{"compound": "an isolated pair of neutral B and Na atoms", "system": "lowest electronic state found, classical scattering by the repulsive part of the potential, by centre-of-mass energy", "method": "scalar-relativistic PBE0", "remark": "not checked against measurements", "cross section for momentum transfer at an energy of 100 eV [Å²]": 1.43, "cross section for momentum transfer at an energy of 300 eV [Å²]": 0.720, "cross section for momentum transfer at an energy of 1000 eV [Å²]": 0.272, "cross section for momentum transfer at an energy of 3000 eV [Å²]": 0.0877}
{"compound": "cobalt monosilicide (CoSi)", "space_group": "P213", "system": "F bound to the Co vacancy, F adjacent to 1 Si", "method": "r2SCAN", "remark": "not checked against measurements", "interstitial F–vacancy binding energy without zero-point correction (positive = attractive) [eV]": 2.90, "interstitial F–vacancy binding energy including zero-point energy (positive = attractive) [eV]": 2.92}
{"compound": "Ge–Si bond cleavage in Ge(SiH3)(OH)2-SiH3 (SiGe cluster model) by HO2⁻ in aqueous solution with the anion's O–O bond left intact", "system": "3 additional explicit H₂O, etchant at 1 mol L⁻¹, associative reaction path", "method": "ωB97M-V/C-PCM//B3LYP-D4", "remark": "this method missed its lab check; no saddle was found, so a constrained structure stands in for it", "free energy of the Ge–O bond-forming transition state TS1 relative to the isolated reactants at 25 °C [kJ/mol]": 25.3}
{"compound": "InGaZnO4 in a low-density amorphous state at 4.75 g/cm³", "system": "O atom (neighbours Ga at 1.84 Å (which has 4 O), In at 2.12 Å (5 O), In at 2.13 Å (6 O)), quenched structure 3, no defects, broadening of 1 eV, energy axis shifted so the ZnO peak matches experiment", "method": "r2SCAN with half a core hole", "remark": "not checked against measurements; a learned potential made the glass", "maximum cross-section σ_max of the 1st of 2 O K-edge absorption peaks [Mb]": 0.94, "O K-edge absorption cross section at the 2nd of 2 peaks [Mb]": 1.15}